{"formula": "Nb14S5", "sg": "Pnma", "xc": "r2SCAN", "formation energy from the elements [eV per atom]": -0.6}